formula & space group & case & theory & remark & result \\
\hline
Cd4 Hg1 S6 Zn1 & P3m1 & neutral point defect V_Cd (site 4 of 4), 36-atom simulation cell & PBEsol & doubtful: the moment doesn't fit the electron count, so bands are partly filled on this k-mesh & net magnetic moment of the simulation cell (spin only) 0.837 μ_B; largest single-site spin moment (m_max) 0.102 μ_B \\
Nb1 Ti1 Zn2 & P4/mmm & neutral point defect V_Zn, 32-atom simulation cell & r2SCAN & - & mean outward displacement of first-shell atoms from the defect site -0.012 Å; maximum atomic displacement in the host lattice 0.062 Å \\